First-principles data

## Ba2SSe5Zr2 (Amm2)
GGA-PBE results
energy of formation: -1.64 eV/atom

## In4SSeTe4 (C2/m)
PBE+D3(BJ) results
energy of formation: -0.30 eV/atom